First-principles data

When Co2Ni3Pd in R-3m is calculated with r2SCAN, the minimum cobalt–nickel bond distance d_min is 2.48 Å and the minimum nickel–palladium bond distance d_min is 2.52 Å.
When CuAg8 in Immm is calculated with r2SCAN, the shortest Ag–Ag bond length is 2.70 Å and the minimum copper–silver bond distance d_min is 2.79 Å.
We ran r2SCAN on Ta4FeGe in P4/mcc and found that its shortest Fe–Fe bond length is 2.51 Å, its shortest Ge–Ge bond length is 2.51 Å and its minimum tantalum–iron bond distance d_min is 2.59 Å.
We ran r2SCAN+U on LiTl2CeBr6 in P2_1/c and found that its minimum lithium–bromine bond distance d_min is 2.74 Å, its minimum cerium–bromine bond distance d_min is 2.91 Å and its minimum thallium–bromine bond distance d_min is 3.33 Å.
When Sr2Pd4Ge3P in P-4m2 is calculated with r2SCAN, the minimum palladium–germanium bond distance d_min is 2.51 Å, the minimum palladium–phosphorus bond distance d_min is 2.51 Å and the minimum strontium–germanium bond distance d_min is 3.26 Å.
When Ca4AgSn3 in P4/mmm is calculated with r2SCAN, the minimum calcium–silver bond distance d_min is 3.26 Å and the minimum calcium–tin bond distance d_min is 3.26 Å.
We ran r2SCAN+rVV10 on PoCl6F2 in P-1 and found that its shortest Cl–Cl bond length is 2.01 Å, its minimum polonium–fluorine bond distance d_min is 2.24 Å and its minimum polonium–chlorine bond distance d_min is 2.55 Å.
We ran r2SCAN+rVV10 on Rb2TbErSe4 in P2/m and found that its minimum erbium–selenium bond distance d_min is 2.85 Å, its minimum terbium–selenium bond distance d_min is 2.88 Å and its minimum rubidium–selenium bond distance d_min is 3.39 Å.